{"compound": "Si", "space_group": "Fd-3m", "system": "Bi on Si's site at the perfect 60° dislocation, Burgers vector 1/2⟨110⟩, line along ⟨110⟩, glide plane (111), core structure: glide set, with a 5/7 ring and its core atoms paired along the line, one defect per 15.4 Å of line", "method": "r²SCAN", "d_min(Bi–X) in bulk, X = any neighboring atom, charge state +1 [Å]": 2.62, "net charge on the bismuth atom from Löwdin population analysis, for the bulk defect with total charge +1 [e]": 0.31}